Computed values

crystal	space group	system	measured	functional	remark	result
HoOH	#216	(110)-oriented surface, 3.7 Å film	-	SevenNet-l3i5+D3(BJ) (machine-learned potential)	-	surface energy γ 0.99 J m⁻²
RuSrO₃	#194	-	RuSrO3 (orthorhombic): saturation moment per atom = 0.28 μB (low temperature)	rMS-RPBEl	-	magnetic moment per atom 0.21 Bohr magnetons per atom
Zn₄Ag₄Au	#139	(110)-oriented surface, 12.4 Å film	-	AM05	-	work function φ 4.14 eV
Pb2CdS3	Imm2	(100) surface, 8.4 Å film	-	HISS	-	electron affinity χ 3.26 eV
InBi₃S₆	#36	neutral vacant Bi site (site 1 of 2), 40-atom cell, from the pure elements	-	vdW-DF-cx	doubtful: it includes the strain energy of another functional's geometry	ΔEf 3.76 eV
La₅CS₄	#87	-	-	MACE-MPA-0 (machine-learned potential)	-	bulk modulus 74 GPa
Y₄SnC₂Bi	#187	(112̄0)-oriented surface, 9.0 Å film	-	hybrid DFT (HSE06)	-	mean density of states in a window of roughly ±0.2 eV centred on EF 0.249 states/eV per atom
Cd₂Rb₂OSe₂	#12	(010)-oriented surface, 6.4 Å film	-	r2SCAN+D4	-	IP 4.65 eV
Pb6STe5	P-3m1	(10-10) surface, 7.8 Å film	-	hybrid DFT (HSE06)	-	IP 5.03 eV
GaRhY	#62	-	-	DFT (r2SCAN)	-	mean density of states in a window of roughly ±0.4 eV centred on EF 0.574 states/eV per atom
VS₂N₃Cl₂	#2	neutral vacant N site (next to 2 S), 32-atom cell	-	r2SCAN+D3(BJ)	-	calculated largest spacing between adjacent energy levels near the Fermi level 0.690 eV; calculated E_LUMO − E_HOMO 0.690 eV
InAgAu	#129	-	-	DFT-PBEsol	-	E_form -0.11 eV atom⁻¹
Sn₃Ni₂	#194	neutral vacant Ni site, 30-atom cell, Sn-rich	-	r2SCAN+SOC	-	ΔEf 0.63 eV
Hf₃Si₂	#127	(100)-oriented surface, 10.5 Å film	-	BEEF-vdW	doubtful: it includes the strain energy of another functional's geometry	surface energy γ 2.50 J m⁻²
SnRhZrLi	#216	(110)-oriented surface, 4.5 Å film	-	DFT (r2SCAN)	-	calculated direct band gap 0.411 eV
Al3PAsSb	P3m1	Se substituting for As (site 1 of 2), 1 in 8	-	DFT (r2SCAN)	-	unit-cell parameter a 4.089 Å; unit-cell parameter c 19.99 Å; average bond length at the dopant site (4 nearest neighbors) 2.570 Å; lattice volume change on a per-atom basis 0.014 %
BeHg3Se2Te2	Pmm2	-	-	hybrid DFT (HSE06)	-	calculated largest spacing between adjacent energy levels near the Fermi level 0.248 eV; calculated E_LUMO − E_HOMO 0.248 eV
Al₅RuSc	#123	Pt dopant on a Ru site, 1 in 4	-	PBEsol+DMFT	-	largest persistent d-electron local moment in the paramagnet 0.057 μB; max. instantaneous d moment 1.345 μB
Al₃Pt₅	#55	Au dopant on a Pt site (next to 5 Al and 7 Pt), 1 in 20	-	r2SCAN+rVV10	-	mean density of states in a window of roughly ±0.4 eV centred on EF 0.295 states/eV per atom
CaCs₂ClI₃	#71	(010)-oriented surface, 9.1 Å film	-	hybrid DFT (HSE06)	-	surface energy γ 0.13 J m⁻²
Ge₂MnSe₄	#166	Ta dopant on a Mn site, 1 in 4	-	r2SCAN+rVV10	-	unit-cell parameter a 3.716 Å; unit-cell parameter c 39.41 Å; average bond length at the dopant site (6 nearest neighbors) 2.577 Å; lattice volume change on a per-atom basis 2.480 %
ZnCuTi₄	#123	(110)-oriented surface, 10.3 Å film	-	DFT-PBEsol	-	work function φ 4.07 eV
ZnPt₄Fe	#123	(110)-oriented surface, 7.7 Å film	-	HSE03	doubtful: it includes the strain energy of another functional's geometry	surface energy γ 1.89 J m⁻²
RhMnTiGe	-	thin (110)-oriented layer, about 13 Å thick, with Pb for the outermost Ge	-	hybrid DFT (HSE06)	-	calculated E_gap 0.00 eV
half-Heusler PtTiGe	#216	Co dopant on a Ti site, 1 in 8	-	PBEsol+SOC	doubtful: the moment doesn't fit the electron count, so bands are partly filled on this k-mesh	cell spin magnetic moment 3.788 μB; max. atomic spin moment ms 2.141 μB; maximum absolute local orbital moment 0.182 μB
V₃C₂	#63	(010)-oriented surface, 9.3 Å film	-	DFT-PBEsol	-	mean density of states in a window of roughly ±0.2 eV centred on EF 0.684 states/eV per atom
Al₂Au₂Sr	#129	(100)-oriented surface, 4.4 Å film	-	WC	-	work function φ 2.97 eV
antifluorite Be₂C	-	-	-	SG4	-	effective mass of electrons 0.29 m_e
CuCaAs	#187	-	-	r2SCAN+rVV10	doubtful: it includes the strain energy of another functional's geometry	E_form -0.90 eV atom⁻¹
CaC₁₂	#191	two-dimensional (2D) nanosheet, 2 layers	-	rev-vdW-DF2	-	energy of cleavage 0.49 J m⁻²
Pt3S2Se2Te2	Cm	(010) surface, 5.8 Å film	-	DFT-PBEsol	doubtful	work function φ 5.06 eV
NiSiP2	P3m1	-	-	hybrid DFT (HSE06)	-	mean density of states in a window of roughly ±0.4 eV centred on EF 0.241 states/eV per atom